{"compound": "TiNi2Si6", "space_group": "P-3m1", "method": "TASK", "calculated E_g [eV]": 0.00}
{"compound": "AlNiRh", "space_group": "#156", "method": "PBEsol", "calculated E_g [eV]": 0.00}
{"compound": "ZrAl₂BaO₆", "space_group": "#148", "method": "HSE06", "calculated E_g [eV]": 5.56}
{"compound": "SnCo₇", "space_group": "#225", "method": "r2SCAN+SOC", "calculated E_g [eV]": 0.00}
{"compound": "Cs₂GeClBr₃", "space_group": "#71", "system": "-3% biaxial strain in the (001) plane", "method": "SCAN+rVV10", "calculated E_g [eV]": 1.11}
{"compound": "Pu", "space_group": "Fddd", "system": "+3.6% biaxial strain in the (010) plane, other dimensions held", "method": "PBEsol", "calculated E_g [eV]": 0.00, "observed": "unstrained Pu (γ, orthorhombic, Fddd): band gap 0 eV (metallic, no gap)"}
{"compound": "Sn₃P₄", "space_group": "#215", "system": "at 2 GPa", "method": "rSCAN", "calculated E_g [eV]": 1.02}
{"compound": "TiAl3-type InPd₃", "system": "+3.6% shear strain between [100] and [001]", "method": "HSE06", "calculated E_g [eV]": 0.00}
{"compound": "CuZnRh₂Ti₂", "space_group": "#12", "method": "MS2", "calculated E_g [eV]": 0.00}
{"compound": "NiCu4Al2", "space_group": "R-3m", "method": "HSE06", "calculated E_g [eV]": 0.00}
{"compound": "ordered Sr₀.₂Ca₀.₈Ag", "space_group": "#123", "system": "+1% biaxial strain in the (001) plane", "method": "mTASK", "calculated E_g [eV]": 0.00}
{"compound": "Pt2NiAl3", "space_group": "P-4m2", "system": "at 8 GPa", "method": "HSE06", "calculated E_g [eV]": 0.00}